Simulation summary

compound, symmetry, theory, remark, result, measured
TiAu₅Zn₄, "P4/mmm, #123", DFT (r2SCAN), -, density 13.49 g/cm³; mean distance to the nearest neighbour 2.740 Å; mean distance from Ti to its 14 nearest neighbours 2.987 Å, -
Ba₂PbPdO₄, "I4/mmm, #139", DFT (r2SCAN), -, density 7.725 g/cm³; mean distance to the nearest neighbour 2.289 Å; lattice constant a 6.242 Å; lattice constant c 7.197 Å; mean distance from Ba to its 4 nearest neighbours 2.852 Å; mean distance from Pb to its 4 nearest neighbours 2.365 Å, -
Ag5PdAl, P1, DFT (r2SCAN), -, density 9.650 g/cm³; mean distance to the nearest neighbour 2.758 Å; lattice constant a 4.824 Å; lattice constant b 4.994 Å; lattice constant c 5.037 Å; mean distance from Ag to its 12 nearest neighbours 2.868 Å, -
Lu2AlGaC2, Pm, DFT (r2SCAN), -, density 8.614 g/cm³; mean distance to the nearest neighbour 2.167 Å; mean distance from Al to its 2 nearest neighbours 2.038 Å, -
Ni₂SnO₄, "Fd3̄m, #227", DFT (r2SCAN), -, density 6.415 g/cm³; mean distance to the nearest neighbour 2.003 Å; lattice constant a 8.534 Å; mean distance from Sn to its 4 nearest neighbours 1.981 Å, -
Zn₂VO₄, "Fd3̄m, #227", DFT (r2SCAN), -, density 5.513 g/cm³; mean distance to the nearest neighbour 1.897 Å; lattice constant a 8.397 Å; mean distance from Zn to its 6 nearest neighbours 2.100 Å, "density = 5200 kg/m³, a = 8.38 Å (inverse spinel)"
ordered Mn₃Si₀.₅Ge₀.₅C, "I4̄2m, #121", DFT (PBEsol), doubtful, density 7.263 g/cm³; mean distance to the nearest neighbour 1.998 Å; lattice constant a 5.153 Å; lattice constant c 7.823 Å; mean distance from Ge to its 8 nearest neighbours 2.475 Å; mean distance from Si to its 8 nearest neighbours 2.450 Å, -
Co₃NiCu₆, "C2, #5", DFT (r2SCAN), -, density 9.172 g/cm³; mean distance to the nearest neighbour 2.455 Å; lattice constant a 4.302 Å; lattice constant b 12.70 Å; lattice constant c 4.304 Å; β of the conventional cell 108.2 °, -
CoPtCu₄Al, "Pm, #6", DFT (PBEsol), -, density 10.35 g/cm³; mean distance to the nearest neighbour 2.518 Å; lattice constant a 4.533 Å; lattice constant b 2.641 Å; lattice constant c 14.44 Å; β of the conventional cell 96.36 °, -
AlN, "P6̄m2, #187", r²SCAN+rVV10, -, density 2.872 g/cm³; mean distance to the nearest neighbour 1.806 Å; mean distance from Al to its 3 nearest neighbours 1.806 Å, "AlN (phase not stated): density = 3.26 g/cm³ (298 K, hexagonal)"
HfTiNbTe₆, "Cm, #8", r²SCAN+D3(BJ), -, density 6.930 g/cm³; mean distance to the nearest neighbour 2.795 Å; lattice constant a 17.66 Å; lattice constant b 3.793 Å; lattice constant c 8.239 Å; β of the conventional cell 109.6 °, -
In4BiSb3, P-43m, DFT (r2SCAN), -, density 5.950 g/cm³; mean distance to the nearest neighbour 2.855 Å; lattice constant a 6.607 Å; mean distance from Sb to its 4 nearest neighbours 2.849 Å; mean distance from Bi to its 4 nearest neighbours 2.898 Å, -
ordered Mg₀.₅Zn₀.₅Ge₂O₅, "C2, #5", hybrid DFT (HSE06), -, density 4.981 g/cm³; mean distance to the nearest neighbour 1.793 Å; lattice constant a 7.201 Å; lattice constant b 8.149 Å; lattice constant c 7.011 Å; β of the conventional cell 118.9 °, -
Hf₃ZrP₃O, "Imma, #74", DFT (r2SCAN), -, density 9.302 g/cm³; mean distance to the nearest neighbour 2.472 Å; lattice constant a 7.201 Å; lattice constant b 10.15 Å; lattice constant c 7.188 Å; mean distance from Zr to its 6 nearest neighbours 2.545 Å, -
Zr₂Pt₁₂CuAg, "I4/mmm, #139", DFT (r2SCAN), -, density 17.83 g/cm³; mean distance to the nearest neighbour 2.786 Å; lattice constant a 5.644 Å; lattice constant c 15.76 Å; mean distance from Cu to its 12 nearest neighbours 2.787 Å; mean distance from Ag to its 12 nearest neighbours 2.814 Å, -
Zr₆C₄NO, "C2/m, #12", DFT (r2SCAN), -, density 6.781 g/cm³; mean distance to the nearest neighbour 2.290 Å; lattice constant a 5.722 Å; lattice constant b 9.928 Å; lattice constant c 5.720 Å; β of the conventional cell 109.5 °, -
Sn2PtSe5S, Cm, HSE06+D3, -, density 6.464 g/cm³; mean distance to the nearest neighbour 2.549 Å; lattice constant a 13.93 Å; lattice constant b 3.742 Å; lattice constant c 8.783 Å; β of the conventional cell 105.3 °, -
In8NAs7, R3, DFT (r2SCAN), -, density 6.222 g/cm³; mean distance to the nearest neighbour 2.494 Å; lattice constant a 10.31 Å; lattice constant c 12.68 Å; mean distance from In to its nearest neighbour 2.424 Å, -
ordered In₀.₂₅Ga₀.₇₅As₀.₁₂₅P₀.₁₂₅Sb₀.₇₅, "Imm2, #44", hybrid DFT (HSE06), -, density 5.427 g/cm³; mean distance to the nearest neighbour 2.557 Å; lattice constant a 8.607 Å; lattice constant b 8.635 Å; lattice constant c 12.22 Å; mean distance from P to its 4 nearest neighbours 2.512 Å, -
Ba₂Ag₂Al₂Ga₃Sn, "C2, #5", DFT (r2SCAN), -, density 6.041 g/cm³; mean distance to the nearest neighbour 2.844 Å; lattice constant a 6.443 Å; lattice constant b 11.57 Å; lattice constant c 6.431 Å; β of the conventional cell 90.33 °, -
PtAsN, "P2₁3, #198", DFT (PBEsol), -, density 11.88 g/cm³; mean distance to the nearest neighbour 1.981 Å; lattice constant a 5.415 Å; mean distance from N to its nearest neighbour 1.866 Å; mean distance from As to its nearest neighbour 1.866 Å, -
Nb8Ni3Pt, C2/m, DFT (r2SCAN), -, density 9.757 g/cm³; mean distance to the nearest neighbour 2.652 Å; lattice constant a 8.402 Å; lattice constant b 7.163 Å; lattice constant c 6.641 Å; β of the conventional cell 108.4 °, -
Rb₂CuAgZn₂S₄, "C2/m, #12", hybrid DFT (HSE06), -, density 4.004 g/cm³; mean distance to the nearest neighbour 2.522 Å; lattice constant a 13.58 Å; lattice constant b 6.000 Å; lattice constant c 6.124 Å; β of the conventional cell 91.20 °, -
CaNi₄Ga₆, "P6̄m2, #187", DFT (r2SCAN), -, density 7.140 g/cm³; mean distance to the nearest neighbour 2.490 Å; lattice constant a 6.894 Å; lattice constant c 3.917 Å; mean distance from Ni to its 8 nearest neighbours 2.481 Å, -